itsiite (CaBa2Si4B2O14), holes
functional: HSE06 + SOC
remark: The holes are so heavy that they may hop rather than move in bands, which the calculation assumes
S at carrier concentration 1e+18 cm⁻³ and T = 300 K: 782 μV K⁻¹
S at carrier concentration 1e+19 cm⁻³ and T = 300 K: 584 μV K⁻¹
S at carrier concentration 1e+20 cm⁻³ and T = 300 K: 386 μV K⁻¹
S at carrier concentration 1e+21 cm⁻³ and T = 300 K: 199 μV K⁻¹

ScCuOSe (P4/nmm, #129), holes
functional: HSE06 + SOC
S at carrier concentration 1e+18 cm⁻³ and T = 300 K: 590 μV K⁻¹
S at carrier concentration 1e+19 cm⁻³ and T = 300 K: 397 μV K⁻¹
S at carrier concentration 1e+20 cm⁻³ and T = 300 K: 224 μV K⁻¹
S at carrier concentration 1e+21 cm⁻³ and T = 300 K: 79 μV K⁻¹

Ca8SrSb6 (R-3, #148), n-type carriers
functional: r²SCAN + SOC
S at carrier concentration 1e+18 cm⁻³ and T = 300 K: -572 μV K⁻¹
S at carrier concentration 1e+19 cm⁻³ and T = 300 K: -375 μV K⁻¹
S at carrier concentration 1e+20 cm⁻³ and T = 300 K: -193 μV K⁻¹
S at carrier concentration 1e+21 cm⁻³ and T = 300 K: -52 μV K⁻¹

SnRb2O2 (P212121, #19), n-type carriers
functional: HSE06 + SOC
S at carrier concentration 1e+18 cm⁻³ and T = 300 K: -574 μV K⁻¹
S at carrier concentration 1e+19 cm⁻³ and T = 300 K: -378 μV K⁻¹
S at carrier concentration 1e+20 cm⁻³ and T = 300 K: -201 μV K⁻¹
S at carrier concentration 1e+21 cm⁻³ and T = 300 K: -76 μV K⁻¹

YSiTe3 (P-31m, #162), holes
functional: HSE06 + SOC
S at carrier concentration 1e+18 cm⁻³ and T = 300 K: 495 μV K⁻¹
S at carrier concentration 1e+19 cm⁻³ and T = 300 K: 300 μV K⁻¹
S at carrier concentration 1e+20 cm⁻³ and T = 300 K: 129 μV K⁻¹
S at carrier concentration 1e+21 cm⁻³ and T = 300 K: 47 μV K⁻¹

GeRuS (Pmn21, #31), n-type carriers
functional: r²SCAN + SOC
remark: The undoped crystal's own electrons and holes change the coefficient by 10 μV/K or more up to 10¹⁸ per cm³ at 600 K and up to 10¹⁹ at 900 K, and the second set's often at heavier doping and lower temperature too. Those values hang on the gap, and on giving electrons and holes the same relaxation time. r2SCAN usually makes a gap too narrow. HSE06 gives these bands a gap of 1.34 eV
S at carrier concentration 1e+18 cm⁻³ and T = 300 K: -579 μV K⁻¹
S at carrier concentration 1e+19 cm⁻³ and T = 300 K: -383 μV K⁻¹
S at carrier concentration 1e+20 cm⁻³ and T = 300 K: -203 μV K⁻¹
S at carrier concentration 1e+21 cm⁻³ and T = 300 K: -84 μV K⁻¹

HfCu2Ba2S5 (C2/m, #12), n-type carriers
functional: r²SCAN + SOC
remark: The undoped crystal's own electrons and holes change the coefficient by 10 μV/K or more up to 10¹⁹ per cm³ at 600 K and up to 10¹⁹ at 900 K, and the second set's often at heavier doping and lower temperature too. Those values hang on the gap, and on giving electrons and holes the same relaxation time. r2SCAN usually makes a gap too narrow. HSE06 gives these bands a gap of 1.07 eV
S at carrier concentration 1e+18 cm⁻³ and T = 300 K: -454 μV K⁻¹
S at carrier concentration 1e+19 cm⁻³ and T = 300 K: -262 μV K⁻¹
S at carrier concentration 1e+20 cm⁻³ and T = 300 K: -106 μV K⁻¹
S at carrier concentration 1e+21 cm⁻³ and T = 300 K: -30 μV K⁻¹

Cs3TbF6 (Fm-3m), electrons
functional: HSE06 hybrid DFT
S at carrier concentration 1e+18 cm⁻³ and T = 300 K: -399 μV K⁻¹
S at carrier concentration 1e+19 cm⁻³ and T = 300 K: -208 μV K⁻¹
S at carrier concentration 1e+20 cm⁻³ and T = 300 K: -66 μV K⁻¹